{"formula": "AlO3Sc", "sg": "R3c, #161", "case": "neutral V(Al), 40-atom simulation cell", "xc": "DFT-PBE", "total magnetic moment per cell [μ_B]": 2.999, "largest on-site spin moment [μ_B]": 0.383}